DFT results

We ran r2SCAN+rVV10 on a vacuum-separated HfO2 (100) slab containing 3 cation planes and constructed from the antipolar orthorhombic structure (space group Pbca) (indexed on a 10.0 × 5.2 × 5.0 Å cell, bare) (remark: not checked against measurements) and found that its E(parent bulk) − E(monoclinic P21/c bulk) is 24.0 meV per cation.

We ran r2SCAN on r2SCAN+rVV10 geometries on a substrate-free Hf0.5Zr0.5O2 film with a thickness of 2 cation layers, cut parallel to the (111) plane of the polar Pca21 crystal (polar axis c, Hf and Zr in alternate planes, with 4 H2O taken up on each face per 45 Å² cell) (remark: not checked against measurements) and found that its E(parent bulk) − E(monoclinic P21/c bulk) is 54.6 meV per cation.

We ran r2SCAN+rVV10 on a free-standing (001) film of 6 cation layers cut from polar orthorhombic (Pca21) ZrO2 (polar axis c, with 2 × (OH⁻ added on the positive face and H⁺ added on the negative face) per 27 Å² cell, faces named by its polarization as cut) (remark: not checked against measurements) and found that its E(parent bulk) − E(monoclinic P21/c bulk) is 34.8 meV per cation.